Calculated properties

Q: What does WC give for CaSn2S3 [I4/mmm]?
A: The theoretical smallest direct gap is 0.213 eV.

Task: estimate the HSE12s result for B6As5Sb [Cm] ((001) plane strained biaxially by -2%).
Answer: theoretical smallest direct gap 1.792 eV

Q: What does r2SCAN+rVV10 give for Ba2Bi2O7 [C2/m]?
A: The theoretical smallest direct gap is 1.684 eV.

Task: estimate the GW (G0W0@r2SCAN) result for C10HgMn2O10 [P-1].
Answer: theoretical smallest direct gap 4.567 eV

Q: What does r2SCAN+rVV10 give for K2ZrTiO6 [Cm] (uniaxial strain ∥ [100]: +0.8%)?
A: The theoretical smallest direct gap is 2.862 eV.

Q: What does DD-RSH-CAM give for K3Ca2F7 [I4/mmm]?
A: The theoretical smallest direct gap is 12.47 eV and the median energy of the optical transitions is 23.96 eV.

Task: estimate the HSE06+D3 result for TiCl2 [Fmm2] (+1% biaxial strain in the (010) plane, other dimensions held).
Answer: theoretical smallest direct gap 1.529 eV, energy relative to the unstrained cell 1.468 meV/atom and mean in-plane stress, positive in tension 1.790 GPa

Q: What does GGA-PBEsol give for corundum-type Mg4Ta2O9 ((0001) plane strained biaxially by +1.5%)?
A: The theoretical smallest direct gap is 4.074 eV.